We ran hybrid DFT (HSE06) on Hf on Al's site next to a vacancy of N in wurtzite AlN [P63mc] (charge +1, spin 1/2, about Cs symmetry, nucleus: Hf with 4 N at 2.04 to 2.88 Å, part of the defect and with the most spin) (remark: hardly checked against measurements for such a metal; the orbital term is left out, and may be large; the isotropic part lacks core polarization) and found that its ¹⁷⁷Hf isotropic hyperfine parameter a_iso is 29.4 MHz and its ¹⁷⁷Hf anisotropic hyperfine parameter b (A∥ = a + 2b) is 27.4 MHz. We ran DD-PBE0 on HSE06 geometries on the Lu-W pair (Lu_Hf–W_Hf) in monoclinic HfO2 (charge 0, spin 1/2, about C1 symmetry, nucleus: Hf with 7 O at 2.04 to 2.23 Å, 3.41 Å from the atom with the most spin) (remark: hardly checked against measurements for such a metal; the isotropic part lacks core polarization) and found that its ¹⁷⁷Hf isotropic hyperfine parameter a_iso is 26.8 MHz and its ¹⁷⁷Hf anisotropic hyperfine parameter b (A∥ = a + 2b) is 0.97 MHz. When a Cu-on-Hf substitution (Cu_Hf) in hafnon (HfSiO4) (charge -2, spin 1/2, about C2v symmetry, nucleus: Hf with 8 O at 2.01 to 2.30 Å, 3.57 Å from the atom with the most spin, mean of 2 alike) is calculated with r2SCAN on HSE06 geometries (remark: hardly checked against measurements for such a metal; the isotropic part lacks core polarization), the ¹⁷⁷Hf isotropic hyperfine parameter a_iso is -1.69 MHz and the ¹⁷⁷Hf anisotropic hyperfine parameter b (A∥ = a + 2b) is 0.07 MHz.